We ran PET-OMAD-S+D3(BJ) (machine-learned potential) on monoclinic HfZrS4 (Cm) and found that its mixing energy relative to ZrS2 and HfS2 in the P63mc structure is 0.569 meV/atom.
When monoclinic Hf3ZrS8 (Cm) is calculated with RPA@r2SCAN, the mixing energy relative to ZrS2 and HfS2 in the P63mc structure is -5.100 meV/atom.